{"compound": "lithium potassium sulphate (KLiSO4)", "space_group": "F-43m, No. 216", "method": "DFT-PBEsol", "Voigt-Reuss-Hill Poisson ratio ν_VRH": 0.424}
{"compound": "C40 CrSi2", "space_group": "P6222", "system": "at 15 GPa", "lab value": "CrSi2 (P6222) at ambient pressure: smallest direct gap 0.67 eV (optical absorption)", "method": "LC-ωPBE", "calculated lowest direct bandgap [eV]": 6.235}
{"compound": "Mn2RuC6P6", "space_group": "P-31m, No. 162", "method": "WC", "remark": "not the ground state", "N(E) within ~0.4 eV of E_F [states/eV per atom]": 0.159, "spin polarisation near the Fermi level [%]": 46.29, "highest spin moment of any atom [Bohr magnetons]": 3.989}
{"compound": "InGaSe2", "space_group": "C2/c, No. 15", "method": "rev-vdW-DF2", "volume per atom [Å^3/atom]": 26.3}
{"compound": "CsRbAuBi", "space_group": "Ama2, No. 40", "method": "evGW0@PBEsol", "calculated lowest direct bandgap [eV]": 1.540}
{"compound": "Ta5Zr", "space_group": "Cmmm, No. 65", "method": "hybrid DFT (HSE06)", "bulk modulus K [GPa]": 175}
{"compound": "Mg2CdZnSe4", "space_group": "R3m, No. 160", "method": "DFT (r2SCAN)", "softest optical mode frequency at q = 0 (negative if unstable) [cm⁻¹]": 31.13}
{"compound": "In6GaAs7", "space_group": "R3m", "method": "DFT (r2SCAN)", "volume per atom [Å^3/atom]": 27.7}
{"compound": "Rb3AlGa2Bi3H3", "space_group": "R3, No. 146", "method": "hybrid DFT (HSE06)", "calculated band gap [eV]": 0.58}
{"compound": "Mg3AsBr3", "space_group": "Pm", "method": "PET-OMAD-S+D3(BJ) (machine-learned potential)", "remark": "doubtful: it relaxed to a cell whose proportions differ from the given one's by over 8%", "VRH shear modulus G [GPa]": 5.38, "Young's modulus (Voigt–Reuss–Hill average) [GPa]": 14.23, "Voigt-Reuss-Hill Poisson ratio ν_VRH": 0.322, "polycrystalline longitudinal sound velocity [km/s]": 2.502, "transverse wave speed c_T in a polycrystalline solid [km/s]": 1.282, "elastic Debye temperature θ_D [K]": 140.7}
{"compound": "BaSiS3", "space_group": "C2/m, No. 12", "method": "DFT (r2SCAN)", "average electron effective mass [m₀]": 0.74}
{"compound": "SrTiO3", "space_group": "P21/m", "lab value": "SrTiO3 (Pm-3m): formation enthalpy -1680.7 kJ/mol (298 K)", "method": "DFT (r2SCAN)", "E_f [eV atom⁻¹]": -3.41}
{"compound": "HfTeS4", "space_group": "C2/m, No. 12", "method": "OFR2", "remark": "doubtful", "average electron effective mass [m₀]": 0.39}
{"compound": "CdHgZn2Se4", "space_group": "Cm, No. 8", "method": "DFT (r2SCAN)", "E_f [eV atom⁻¹]": -0.65}
{"compound": "MgHgTe2", "space_group": "P-4m2, No. 115", "method": "r2SCAN+D4", "volume per atom [Å^3/atom]": 34.2}
{"compound": "BaCaZnSb2", "space_group": "Cmc21", "method": "DFT-PBEsol", "VRH shear modulus G [GPa]": 24.07, "Young's modulus (Voigt–Reuss–Hill average) [GPa]": 60.04, "Voigt-Reuss-Hill Poisson ratio ν_VRH": 0.247, "polycrystalline longitudinal sound velocity [km/s]": 3.669, "transverse wave speed c_T in a polycrystalline solid [km/s]": 2.126, "elastic Debye temperature θ_D [K]": 225.3}